[HSE06] BaCaZnSe3 (space group Cmcm): calculated VBM–CBM gap = 2.69 eV
[r2SCAN+rVV10] C17H18FeO (space group P1): electron DOS mass m_de = 9.7 m_e, N_c at 300 K = 7.6e+20 per cm³, energy distance from the lowest conduction band to the next = 0.29 eV, DOS effective mass m*_DOS (holes) = 25 m_e, N_v at 300 K = 3.1e+21 per cm³, energy separation ΔE to the next valence band = 0.01 eV
[r2SCAN] Al3GeIrSiY3 (space group P-6, No. 174): Im ε_inter at ħω = 3 eV = 18, Im ε_inter at ħω = 5 eV = 8.9
[r2SCAN + spin-orbit coupling] CaCdP2Rb2 (space group Ibam, No. 72): spin splitting ΔE_VB = 0.00 meV, VB spin-splitting coefficient α = 0.00 eV Å, CB spin splitting = 0.00 meV, CB spin-splitting coefficient α = 0.00 eV Å